First-principles data

r²SCAN predicts that Ar trapped at a vacancy of Ti in TiSi2 (space group Cmcm) (Ar next to 10 Si and 2 Ti) (remark: not checked against measurements; the lowest interstitial has a host atom off its site, which may take a high barrier to reach; the small cell strains the interstitial, raising its energy) has a ZPE-uncorrected E_bind(Ar_i–vacancy) with attraction taken as positive of 4.16 eV and a binding energy E_b between the vacancy and the Ar interstitial (zero-point vibrations included, positive if binding is favourable) of 4.16 eV.
ωB97X-D3(BJ) predicts that the gas-phase oxidative addition CoCl2 + CH3CH2I → Co(C2H5)Cl2I has a Δ‡S at 298 K and 1 bar (doublet PES, referenced to separated reactants) of -163.9 J/(mol K) and a ΔZPVE from the separated reactants to the doublet TS of -0.8 kJ/mol.
optB88-vdW//rev-vdW-DF2 gives the reaction Rh(C2H4)2(Cp)* → Rh(cyclo[CCHCHCHCH])(C2H4)2* + H* on Rh(111) precovered with 7.6 CO per nm² (1.57 nm² cell) (remark: the same calculation in rev-vdW-DF2 missed its lab check on clean surfaces' barriers) an activation energy from the adsorbed reactant of 0.89 eV and a difference in gas-referenced transition-state energy between the covered and clean surfaces (covered − clean) of -0.49 eV.
rev-vdW-DF2 with HSE06 band edges gives a Ce-for-Ga substitution in GaP (with the pure elements as reservoirs) (remark: not checked against measurements) a formation energy (E_F = E_g/2) of 1.02 eV and a thermodynamically stable charge state at E_F = E_VBM + E_g/2 of 0.00 e.
PBEsol ΔSCF on r2SCAN+rVV10 geometries predicts that a surface Hf atom (bonded to 6 O, and to F of the adsorbate; 1.6 Å below the adsorbate-free surface's top heavy atom) beside reacted F2 (split into F (on N) and F (on Hf)) on aminated m-HfO2(001) with 3.8 bridging NH2/nm² and 3.8 bridging OH/nm² (coverage 0.95 per nm²) (remark: its lab check passed, but had no case like this; the surface is metastable, as it has a lower form; other products may be lower; less sure for a transition metal in a compound) has a Hf 4f7/2 chemical shift referenced to the substrate's own Hf 4f7/2 line of 0.21 eV.
rev-vdW-DF2 gives subsurface interstitial N in stepped Ir(211) (the most weakly bound atom of an adsorbed layer of 5.5 N atoms/nm² (4 per cell), with the others left on the surface, most stable site 2.15 to 4.3 Å deep) a frequency ν of the softest of the three localized N modes with the host held fixed of 677 cm-1, an intermediate frequency among the three frozen-host vibrational modes of the nitrogen atom of 714 cm-1 and a vibrational wavenumber of N in the frozen host (highest of its three modes) of 731 cm-1.
r2SCAN+rVV10//rev-vdW-DF2 predicts that the reaction MoBr4* → MoBr3* + Br* on Si-terminated Mo3Si(110) precovered with 3.7 N(CH3)2 per nm² (1.35 nm² cell) (remark: the same calculation in rev-vdW-DF2 missed its lab check on clean surfaces' barriers; the layer rearranges into a higher form than its reference, and a lower one may exist; the search may have missed a lower arrangement of the layer) has an activation energy from the adsorbed reactant of 0.19 eV and a difference in gas-referenced transition-state energy between the covered and clean surfaces (covered − clean) of 1.15 eV.
HSE06 on r2SCAN geometries predicts that a Zn atom (bonded to 4 O; 3.44 Å from the defect) at an O vacancy (charge +2; the missing O was bonded to 4 Zn; nearest metals Zn at 2.3 Å, Zn at 2.4 Å, Zn at 2.6 Å, Zn at 3.3 Å and Zn at 3.4 Å) in amorphous Ga-Zn oxide (Ga:Zn = 1:5) (remark: such values missed their lab check; a learned potential made the glass; the sign means little, as η is near 1) has a C_Q (e²qQ/h) of ⁶⁷Zn of -30.6 MHz.